| Formula | Symmetry | Functional | Result |
|---|---|---|---|
| Mn2O(BO3) | P2_1/c | HSE06, on the structure from r²SCAN+U | electronic permittivity 4.08 |
| NaSrVF6 | P2_12_12_1 | HSE06, on the structure from r²SCAN+U | electronic permittivity 2.07 |
| Y4Zr3O12 | P-1 | r²SCAN0 | electronic permittivity 3.80; lowest optical vibration at Γ 123 cm⁻¹; highest vibration at Γ, with the longitudinal shift 743 cm⁻¹ |
| Ca2Ge3O8 | C2/m | r2SCAN meta-GGA | electronic permittivity 3.41; lowest optical vibration at Γ 130 cm⁻¹; highest vibration at Γ, with the longitudinal shift 743 cm⁻¹ |
| Cu2MgGeTe4 | I-42m | r2SCAN meta-GGA | electronic permittivity 12.63; lowest optical vibration 50 cm⁻¹; highest vibration at Γ, with the longitudinal shift 269 cm⁻¹; largest principal refractive index 3.77; mean Born charge of Ge 2.19 e |
| BaBi3Fe3TiO12 | R3 | HSE06, on the structure from r²SCAN+U | electronic permittivity 5.81 |
| GeSi3O8 | P3_221 | r2SCAN meta-GGA | electronic permittivity 2.50; lowest optical vibration at Γ 64 cm⁻¹; highest vibration at Γ, with the longitudinal shift 1202 cm⁻¹ |
| Tl2Te3O7 | P-1 | r2SCAN meta-GGA | electronic permittivity 4.70; lowest optical vibration at Γ 25 cm⁻¹; highest vibration at Γ, with the longitudinal shift 776 cm⁻¹ |
| zircon ScVO4 | - | r2SCAN meta-GGA | electronic permittivity 4.66; lowest optical vibration at Γ 104 cm⁻¹; highest vibration at Γ, with the longitudinal shift 975 cm⁻¹; mean frequency of the polar vibrations 229 cm⁻¹ |
| Mg2Si2As3P | C2 | HSEsol | electronic permittivity 8.31; lowest optical vibration at Γ 89 cm⁻¹; highest vibration at Γ, with the longitudinal shift 496 cm⁻¹ |
| Ga2BP3O12 | P63/m | r²SCANh | electronic permittivity 2.70; lowest optical vibration at Γ 86 cm⁻¹; highest vibration at Γ, with the longitudinal shift 1494 cm⁻¹ |
| chalcopyrite BeSiSb2 | - | HSEsol | electronic permittivity 11.48; lowest optical vibration at Γ 84 cm⁻¹; highest vibration at Γ, with the longitudinal shift 523 cm⁻¹ |